Calculated properties

At the r2SCAN with semicore states level, a Zn atom (bonded to 4 O at 1.90 to 2.04 Å) in low-density amorphous InGaZnO₄ (5.53 g/cm³) (defect-free quenched configuration #1) (remark: such values missed their lab check; a learned potential made the glass) shows a ⁶⁷Zn quadrupole coupling C_Q (eQV_zz/h) of -20.6 MHz.
According to LAK on r2SCAN geometries, a Zn atom (with a share of the trapped electrons; neighbours O at 1.98, 2.06 and 2.07 Å; nearest metal Zn at 2.61 Å; 1.7 Å from the defect) at an O vacancy (charge 0; the missing O was bonded to 1 In and 3 Zn; nearest metals Zn at 1.7 Å, Zn at 1.8 Å, In at 2.0 Å, Zn at 2.4 Å and In at 3.3 Å) in non-crystalline In-Zn oxide of metal composition In:Zn = 1:3 (remark: such values missed their lab check; a learned potential made the glass) has a ⁶⁷Zn quadrupole coupling C_Q (eQV_zz/h) of 11.4 MHz and an electric-field-gradient (EFG) asymmetry η of 0.66.
At the LAK on r2SCAN geometries level, a Zn atom (bonded to 4 O; to 5 O without the defect; 2.19 Å from the defect) at an O vacancy (charge +2; the missing O was bonded to 1 In, 1 Ga and 2 Zn; nearest metals Zn at 2.1 Å, Zn at 2.2 Å, In at 2.4 Å, Ga at 2.5 Å and In at 3.0 Å) in amorphous oxide with a metal composition of In:Ga:Zn = 2:1:3 (remark: such values missed their lab check; a learned potential made the glass) shows a ⁶⁷Zn quadrupole coupling C_Q (eQV_zz/h) of -10.8 MHz.
At the LAK on r2SCAN geometries level, a Zn atom (bonded to 5 O at 1.93 to 2.13 Å) in non-crystalline In-Zn oxide of metal composition In:Zn = 1:1 (defect-free quenched configuration #3) (remark: such values missed their lab check; a learned potential made the glass) shows a ⁶⁷Zn quadrupole coupling C_Q (eQV_zz/h) of 9.2 MHz.
According to r2SCAN with semicore states, a Zn atom (bonded to 5 O at 2.00 to 2.27 Å) in amorphous oxide with a metal composition of In:Ga:Zn = 1:1:2 (defect-free quenched configuration #4) (remark: such values missed their lab check; a learned potential made the glass) has a ⁶⁷Zn quadrupole coupling C_Q (eQV_zz/h) of -13.3 MHz.
At the LAK on r2SCAN geometries level, a Zn atom (bonded to 4 O; 3.83 Å from the defect) at interstitial H (charge +1; as a hydroxyl; nearest metals Ga at 2.5 Å, Zn at 2.6 Å, In at 2.7 Å, Zn at 2.8 Å and In at 3.0 Å) in amorphous oxide with a metal composition of In:Ga:Zn = 2:1:1 (remark: such values missed their lab check; a learned potential made the glass; includes a lasting rearrangement of the glass) shows a ⁶⁷Zn quadrupole coupling C_Q (eQV_zz/h) of -15.2 MHz.
According to LAK on r2SCAN geometries, a Zn atom (bonded to 4 O; 2.47 Å from the defect) at interstitial H (charge +1; as a hydroxyl; nearest metals Zn at 2.3 Å, Zn at 2.5 Å, Zn at 2.5 Å, In at 2.6 Å and In at 2.7 Å) in amorphous In-Ga-Zn oxide (In:Ga:Zn = 3:1:2) (remark: such values missed their lab check; a learned potential made the glass) has a ⁶⁷Zn quadrupole coupling C_Q (eQV_zz/h) of 25.1 MHz.
According to LAK on r2SCAN geometries, a Zn atom (bonded to 4 O and 1 H; to 4 O without the defect; 1.88 Å from the defect) at an O vacancy holding one H (charge +1; as H on metal; the missing O was bonded to 2 Ga and 1 Zn; nearest metals Ga at 1.8 Å, Zn at 2.0 Å, Ga at 2.5 Å, Zn at 3.1 Å and Ga at 3.3 Å) in non-crystalline Ga-Zn oxide of metal composition Ga:Zn = 2:1 (remark: such values missed their lab check; a learned potential made the glass) has a ⁶⁷Zn quadrupole coupling C_Q (eQV_zz/h) of 16.6 MHz.
According to LAK on r2SCAN geometries, a Zn atom (bonded to 4 O at 1.92 to 2.15 Å) in amorphous oxide with a metal composition of In:Ga:Zn = 4:1:1 (defect-free quenched configuration #2) (remark: such values missed their lab check; a learned potential made the glass; the sign means little, as η is near 1) has a ⁶⁷Zn quadrupole coupling C_Q (eQV_zz/h) of -16.0 MHz.
At the r²SCAN level, a Zn atom (bonded to 4 O at 1.93 to 2.10 Å) in amorphous In-Zn oxide (In:Zn = 1:5) (defect-free, quenched sample 2) (remark: such values missed their lab check; a learned potential made the glass; the sign means little, as η is near 1) shows a ⁶⁷Zn quadrupole coupling C_Q (eQV_zz/h) of -16.5 MHz and an electric-field-gradient (EFG) asymmetry η of 0.90.
According to LAK on r2SCAN geometries, a Zn atom (bonded to 4 O at 1.97 to 2.06 Å) in amorphous oxide with a metal composition of In:Ga:Zn = 5:1:6 (defect-free quenched configuration #1) (remark: such values missed their lab check; a learned potential made the glass) has a ⁶⁷Zn quadrupole coupling C_Q (eQV_zz/h) of 32.9 MHz.
At the LAK on r2SCAN geometries level, a Zn atom (bonded to 4 O; 2.05 Å from the defect) at an O vacancy holding one H (charge -1; as H on metal; the missing O was bonded to 2 In and 2 Zn; nearest metals Zn at 1.9 Å, Zn at 2.0 Å, In at 2.2 Å, In at 2.4 Å and Zn at 3.3 Å) in non-crystalline In-Zn oxide of metal composition In:Zn = 1:2 (remark: such values missed their lab check; a learned potential made the glass; it may ionize in a larger cell; metals trap two of the electrons, and in HSE06 such forms are almost never as stable as charge +1) shows a ⁶⁷Zn quadrupole coupling C_Q (eQV_zz/h) of -27.6 MHz.